- atomic Rh adsorbed on Al/Rh-terminated RhAl(110) precovered with 11.9 Al per nm², 1.01 nm² cell: rev-vdW-DF2 (remark: this method missed its lab check on clean surfaces) formation energy (against Rh(s)) -2.13 eV, change in adsorption energy from the clean surface (positive if weaker) -3.16 eV
- Ni diffusion along the Σ3 (112)[1-10] symmetric tilt grain boundary in fcc Al: GGA-PBEsol (remark: the same calculation in r2SCAN missed its lab check) activation energy including any defect formation (along [1-10]) 0.73 eV
- C adatom sitting over a second-layer C, with a dangling bond and three Si back-bonds, near the nitrided SiO₂ interface on polar 4H-SiC faces, 0.5 Å into the amorphous SiO2 from interface 1, the Si face, (0001), of 4H-SiC against nitrided SiO2, total charge +1, reaction: C-H → bare C + H in a nearby bond: HISS (remark: one path at one site in one model; a route with other bond changes is lower; the bonds that change differ from those named; an end point may not be fully relaxed; more than one step, with one saddle converged; the same calculation in HSE06 missed its lab check) forward barrier 2.74 eV
- anatase titanium(IV) oxide, Sc on the Ti site (Sc_Ti), net spin 0 μB at charge +1 and 1 μB at charge 0: HISS (remark: the same atoms are lower as another defect; the spin is unsure; may be a broken-symmetry spin state; the carrier changes its orbital on the way; the host also self-traps holes; from an extrapolated curve; such barriers missed their lab check, and real ones can be far lower) classical capture barrier from the configuration-coordinate curves (hole capture at charge 0) 0.02 eV
- lone Ni atom adsorbed on Pt(111) with both in-plane lattice constants expanded by 3%: RPBE (remark: the same calculation in r2SCAN+rVV10 missed its lab check on metal adatoms; the program warned about an electronic state) adsorption energy from the free atom (negative if bound) -3.550 eV
- amorphous gallium-zinc oxide (1:2 Ga:Zn), Zn atom (bonded to 5 O; to 4 O without the defect; 3.74 Å from the defect) at interstitial H (charge -1; as a hydroxyl; nearest metals Ga at 2.3 Å, Zn at 2.4 Å, Zn at 2.6 Å, Zn at 2.7 Å and Zn at 3.0 Å): r²SCAN (remark: not checked against measurements; a learned potential made the glass; metals trap two of the electrons, and in HSE06 such forms are almost never as stable as charge +1; includes a lasting rearrangement of the glass; without the cell's charged background, about 0.2 eV higher per unit of positive charge; with the core hole its sign may differ) initial-state Zn 1s binding-energy shift (relative to its element's mean in the defect-free film) -0.01 eV, initial-state Zn 1s binding-energy shift (relative to the same atom without the defect) -0.09 eV
- zincblende gallium monoarsenide [F-43m, #216], vanadium on the Ga site, charge -1, spin 3/2, about C3v symmetry, nucleus: V with 4 As at 2.50 to 2.51 Å, part of the defect and with the most spin: PBEsol on HSE06 geometries net spin on the atom (in its Voronoi cell) 2.504 electrons
- the second transition state in the aqueous cleavage of the Si-O bond of Si(OH)3-OSi(OH)2F (a cluster model of SiO2) by HF with H3O⁺, 3 further explicit waters, etchant at 1 mol/L, its parts already together, associative path; at this point: H transfer: B3LYP-D4/C-PCM Si-O distance (bond to the leaving group) 1.872 Å, magnitude of the imaginary frequency 523 cm-1
- interstitial O in amorphous In-Ga oxide (In:Ga = 1:1), at a site where it rests at charge 0 as a peroxide ion, with O bonded to Ga at 2.00 Å, In at 2.16 Å, and O bonded to In at 2.22 Å, In at 2.34 Å, In at 2.53 Å: HSE06 (relaxed in HSE06) (remark: a learned potential made the glass; not checked against measurements, and a related check on crystals missed; one site in one model; includes a lasting rearrangement of the glass) transition level below conduction band (0/-1) 0.66 eV, transition level below conduction band (-1/-2) 1.82 eV, transition level above valence band (0/-2) 1.59 eV, transition level above valence band (-1/-2) 1.01 eV
- Ir at the Σ9 (221)[1-10] symmetric tilt grain boundary in bcc Mo, one solute atom per 0.89 nm²: r²SCAN (remark: this method missed its lab check) segregation energy from a substitutional site in bulk Mo (negative if bound) (most stable site) -1.71 eV
- amorphous SiO2 with one OH group to six Si (modelled as Si36O75H6), reaction Si-O + CH3OH → Si-OCH3 + H-O of one molecule with one Si-O bond, at one 1.61 Å bond picked for a low product, with the attacked Si bonded to 4 O, and the leaving O to 2 Si at an angle of 141° to the bond: PBE0-D3(BJ) on r2SCAN+rVV10 geometries (remark: not checked against measurements; the glass is a bond-switching model) energy of the molecule beside the bond before it reacts (relative to the free gas and the empty glass) -0.23 eV
- 4H-carborundum [P6₃mc, #186], Mg–B complex (Mg_Si–B_Si), on the quasi-cubic site of Si and the quasi-cubic site of Si, net spin 1 μB at charge -2 and 0 μB at charge -3, in a metastable form at charge -3: DD-r2SCAN + one-dimensional multiphonon theory with HSE06 coupling (remark: the pair isn't bound at some charges; from an extrapolated curve; other routes probably dominate; such values missed their lab check badly, and real capture can be far faster) direct multiphonon capture cross-section at 300 K (hole capture at charge -3) 3.1e-23 cm²
- α-cristobalite SiO2(101) with 4.9 single silanols per nm², band of the antisymmetric Si-O stretch of O bonded to two Si (one mode per cell) at the reacting site after the step O-SiMe3* + SiCl4 → O-SiCl3* + SiMe3Cl (earlier: SiMe3(NMe2) binds at O-H and loses NMe2 as HNMe2), 1.6 nm² cell: HSE06-D3(BJ) (remark: such values missed their lab check in r2SCAN+rVV10; the product may have lower forms) harmonic wavenumber 1153 cm-1
- cubic zirconium(IV) carbide [Fm-3m, #225], W diffusing by the vacancy mechanism, on Zr's site, paired with a vacancy of Zr: PBEsol on r2SCAN geometries (remark: the same calculation in r2SCAN missed its lab check; a lower path may be missing) activation energy of diffusion at a fixed vacancy concentration 5.45 eV
- rutile SnO2 [P42/mnm], C on O's site, net spin 1 μB at charge +5 and 0 μB at charge +4, in a metastable form at charge +4: HSE06 (remark: it has rearranged away from the named sites; one charge is never the lowest (negative U); the same atoms are lower as another defect; an unsure charge correction) mass-weighted displacement ΔQ between the charge states (+5/+4) 4.44 amu^½ Å, largest displacement of an atom between the charge states (+5/+4) 0.26 Å
- SiH₂Cl₂* → SiHCl₂* + H* over Si-terminated NbSi₂(10-12) in the presence of 7.8 CH₃ per nm², 1.53 nm² cell: harmonic transition-state theory on RPBE//rev-vdW-DF2 (remark: the surface itself rearranges; it may split as it lands; the layer rearranges into a higher form than its reference, and a lower one may exist; may include a further rebuilding of the surface; the barrier may be far too high, as the top wasn't joined to the reactant; no saddle, as the path falls straight to the products; the reactant is unbound in this method, so this means little) log10 of the forward rate constant in s⁻¹ (200 °C) -8.4, log10 of the forward rate constant in s⁻¹ (300 °C) -5.1, log10 of the forward rate constant in s⁻¹ (400 °C) -2.8
- amorphous indium-zinc oxide (5:1 In:Zn), O atom (bonded to 2 In and 2 Zn; 3.73 Å from the defect) at an O vacancy holding one H (charge -1; as H on metal; the missing O was bonded to 4 In; nearest metals In at 2.0 Å, In at 2.2 Å, In at 2.3 Å, In at 2.4 Å and Zn at 3.3 Å): LAK on r2SCAN geometries (remark: such values missed their lab check; a learned potential made the glass; it may ionize in a larger cell; metals trap two of the electrons, and in HSE06 such forms are almost never as stable as charge +1) quadrupole coupling C_Q of ¹⁷O -1.54 MHz
- Sr adatom on a free-standing InSe monolayer containing a single top-layer Se vacancy: r2SCAN+rVV10 (remark: not checked against measurements; leaving the opening costs more; a lower state that displaces an atom of the sheet isn't counted) barrier to pass through the sheet from its deepest site 1.40 eV
- diamond-cubic Ge [Fd-3m], Bi on Ge's site next to a vacancy of Ge, at the measured lattice, charge -2, spin 1/2, about Cs symmetry, nucleus: Ge with 4 Ge at 2.45 to 2.46 Å, 4.24 Å from the atom with the most spin, mean of 2 alike: r2SCAN on HSE06 geometries (remark: probably depends on the cell's size; sensitive to the k-mesh; the isotropic part lacks core polarization) isotropic ⁷³Ge hyperfine coupling a -3.60 MHz, axial ⁷³Ge hyperfine coupling b (A∥ = a + 2b) -1.12 MHz
- one Zn atom on free-standing graphene with a four-atom vacancy (one C plus its three nearest neighbours removed) whose 6 rim atoms each carry one H, at the transition state for passing through: r2SCAN+rVV10 shortest Zn-H distance 2.27 Å
- cubic diamond (carbon), Sn–Al complex (Sn_C–Al_C), in its lowest form at each charge: r²SCAN relaxation volume (charge 0) 24.3 Å³, slope of the formation energy with tensile biaxial strain in the (001) plane (charge 0, minimum over orientations) -1274 meV/%, slope of the formation energy with tensile biaxial strain in the (001) plane (charge 0, maximum over orientations) -1116 meV/%, slope of the formation energy with tensile strain under uniaxial stress along [110] (charge 0, minimum over orientations) -655 meV/%, slope of the formation energy with tensile strain under uniaxial stress along [110] (charge 0, maximum over orientations) -447 meV/%
- bilayer of MoSiGeN4 (N-Si-N-Mo-N-Ge-N from the bottom) on MoSi2N4 in AbBcBbA AbBcBbA stacking, sites lettered from the bottom, anions in capitals, strained to a common lattice: HSE06-D3(BJ) on r2SCAN+rVV10 geometries (remark: not checked against measurements; sensitive to the layer spacing, which this method didn't relax) energy relative to AbBcBbA BcCaCcB stacking 92.16 meV per unit cell
- Ba_i in amorphous Si₂N₂O, charge 0, mean over cells: DD-PBE0 on r2SCAN geometries (remark: not checked against measurements; a learned potential made the glass; the guest binds to a flaw of the glass in some cells; a lower path may be missing) barrier to migrate 10 Å from its lowest site 5.60 eV
- amorphous Ga₂O₃ (a-Ga₂O₃), Ga atom (bonded to 5 O; 3.36 Å from the defect) at an O vacancy with one H 2.6 Å away (charge -1; as H on metal; the missing O was bonded to 4 Ga; the metals nearest to the vacant site are Ga at 1.5 Å, Ga at 1.8 Å, Ga at 2.3 Å, Ga at 2.3 Å and Ga at 3.3 Å): HSE06 on r2SCAN geometries (remark: such values missed their lab check; a learned potential made the glass; metals trap two of the electrons) quadrupole coupling C_Q of ⁷¹Ga -16.7 MHz
- GaN(0001) (0.75 ML OH + 0.25 ML H₂O, occupying all Ga top sites), etch step *Ga + *OH + HBr(g) → *Ga-Br + H2O(g) (HBr turning OH into H2O), 1.05 nm² cell: HSE06-D3(BJ)//r2SCAN+rVV10 (remark: not checked against measurements; other bonds change too; the polar slab has an unscreened field; the surface is metastable, as it has a lower form) reaction energy (from the separated reactants to the separated products) -0.65 eV, reaction energy (from the separated reactants to the adsorbed products, before desorption) -0.78 eV
- heavily magnesium-doped SiGe (F-43m, 1.5×10²¹ dopant atoms/cm³ on 6.25% of the silicon sites), ordered alloy, periodic array of neutral dopants, at the undoped r2SCAN lattice, no spin-orbit coupling: LAK on r2SCAN geometries (remark: the same calculation in HSE06 missed its lab check) computed change in the band gap (undoped host with as many holes in jellium) 0.059 eV, optical effective mass (undoped host with as many holes in jellium) 0.410 m_e, unscreened plasma energy (undoped host with as many holes in jellium) 3.14 eV
- reaction MoF₆* + SiH₃* → MoF₅* + SiH₃F* on tetragonal MoSi₂(110) with a mixed Mo/Si termination: harmonic transition-state theory on r2SCAN+rVV10//rev-vdW-DF2 (remark: the same calculation in rev-vdW-DF2 missed its lab check on barriers; only an estimate, as no saddle converged) log10 of the forward rate constant in s⁻¹ (200 °C, per site at unit coverages) 8.4, log10 of the forward rate constant in s⁻¹ (300 °C, per site at unit coverages) 9.2, log10 of the forward rate constant in s⁻¹ (400 °C, per site at unit coverages) 9.7, log10 of the backward rate constant in s⁻¹ (300 °C, per site at unit coverages) -8.1
- the aqueous cleavage of the Si-N bond of SiF3-N(CH3)2 (a cluster model of SiCN) by H3PO4, 3 further explicit waters, etchant at 1 mol/L, associative path: ωB97M-V/SMD//B3LYP-D4 (remark: this method missed its lab check; another path, with a much lower barrier, may be taken instead; rough, as its top isn't a saddle; ωB97M-V's Si-N barriers are far below those from measured etch rates) gas-phase electronic part of the Gibbs energy barrier at 25 °C 97.9 kJ/mol, continuum solvation part of the Gibbs energy barrier at 25 °C -10.4 kJ/mol, zero-point part of the Gibbs energy barrier at 25 °C -13.2 kJ/mol, thermal enthalpy part of the Gibbs energy barrier at 25 °C 3.5 kJ/mol, entropic (-TΔS) part of the Gibbs energy barrier at 25 °C -10.5 kJ/mol
- ordered Hf₀.₅Zr₀.₅O₂ [Pc, #7], Sr–Ga complex (Sr_Hf–Ga_Hf), polar orthorhombic phase, Hf and Zr in alternate (001) planes, charge -3, atom: O with 1 Ga at 1.89 Å, 1 Zr at 2.00 Å and 1 Sr at 2.35 Å, 1.9 Å from the defect: HSE06 ΔSCF on r2SCAN geometries (remark: such values missed their lab check) core-level O 1s binding-energy shift (relative to the same site in the perfect crystal) -0.85 eV, core-level O 1s binding-energy shift (relative to the mean over O's sites in the perfect crystal) -1.09 eV
- Y-substituted wurtzite Al₀.₆₇Sc₀.₃₃N (16.7% cation-site substitution), (0001) film at -2% biaxial strain, one quasi-random Al24Sc16Y8N48 cell, lowest unconstrained path found for polarization reversal in 48 formula units: GGA-PBEsol (remark: not checked against measurements) switching barrier 51.8 meV per formula unit
- amorphous indium-zinc oxide (1:3 In:Zn), O atom (of a hydroxyl; neighbours In at 2.10 Å (which has 6 O), In at 2.20 Å (5 O), In at 2.32 Å (6 O); H at 0.973 Å; 0.97 Å from the defect) at interstitial H (charge +1; as a hydroxyl; nearest metals Zn at 2.3 Å, In at 2.5 Å, In at 2.5 Å, In at 2.7 Å and In at 2.8 Å), 1 eV broadening, energy scale calibrated to ZnO's measured peak: LAK with a full core hole on r2SCAN geometries (remark: not checked against measurements; a learned potential made the glass) peak cross-section of the O K-edge absorption (1st of 2 peaks) 1.23 Mb, peak cross-section of the O K-edge absorption (2nd of 2 peaks) 1.14 Mb
- baddeleyite-type hafnium(IV) oxide, H–In complex (Hᵢ–In_Hf), in its lowest form at each charge: DD-r2SCAN (remark: the supercell may bias an open shell's anisotropy; not checked against measurements) slope of the formation energy with tensile biaxial strain in the (001) plane (charge +1, Fermi level at the valence band top) -88 meV/%, slope of the formation energy with tensile strain under uniaxial stress along [100] (charge +1, Fermi level at the valence band top) -8 meV/%